DFT (r2SCAN) predicts that Ge5Se4Te (space group Immm) has a heat of formation of -0.10 eV/atom. DFT-PBEsol predicts that ScAgSnS4 (scandium silver tin sulfide) (space group Imma) has a heat of formation of -0.93 eV/atom. rVV10 gives C10H8Br2Cl2N2Pd (space group P-1) (pressure: 1 GPa) a frequency of the lowest Γ-point optical mode (negative values denote imaginary frequencies) of 44.61 cm-1. DFT (LDA) gives stannic sulfide (space group R-3m) a Voigt–Reuss–Hill shear modulus of 25.08 GPa, an isotropic Young's modulus in the Voigt–Reuss–Hill (VRH) scheme of 62.19 GPa, an elastic stiffness c11 of 130.3 GPa, an elastic stiffness c12 of 33.84 GPa and an elastic stiffness c13 of 20.23 GPa.